{"formula": "tetragonal Rh₈Co₃Ge₄", "sg": "P4/mmm, no. 123", "xc": "DFT (r2SCAN)", "shear modulus [GPa]": 92, "Young's modulus [GPa]": 241}
{"formula": "La8Mg3AgSi8", "sg": "P4/m", "xc": "DFT (r2SCAN)", "shear modulus [GPa]": 40, "Young's modulus [GPa]": 100}
{"formula": "Be3WN4", "sg": "P63mc", "xc": "DFT (r2SCAN)", "shear modulus [GPa]": 117, "Young's modulus [GPa]": 293}
{"formula": "cubic Pt₄CaBa", "sg": "F4̄3m, no. 216", "xc": "DFT-PBEsol", "shear modulus [GPa]": 54, "Young's modulus [GPa]": 142}